one-shot HSE06 on r2SCAN+rVV10 orbitals and geometries predicts that a free-standing Hf0.5Zr0.5O2 slab (parent phase: monoclinic P21/c, orientation: (-111), cation layers: 6) (Hf and Zr in alternate planes, bare, doped with 1 N for O and 1 F for O per 44 Å² cell, dopants in the second cation layer) (remark: the same calculation in r2SCAN+rVV10 missed its lab check) has a segregation energy relative to the middle of the film (negative if favorable) of -0.137 eV per N.